First-principles data

Q: What does PBEsol give for Ru₄CoNiAl₆ (#65)?
A: The maximum atom-resolved spin moment is 0.352 Bohr magnetons.

Task: estimate the HSE06@PBE result for SnSiO4 (I-4) (+1% biaxial strain in the (110) plane).
Answer: computed band gap E_g 5.1 eV